Simulation summary

O/Hf(0001) (ε = +2%); HSE06 (remark: may be unconverged); adsorbate-induced work function change at 1/4 ML -0.30 eV